MoNbCN in R3m, No. 160 by DFT-LDA → electronic density of states near the Fermi level (within about 0.2 eV) 0.394 states/eV per atom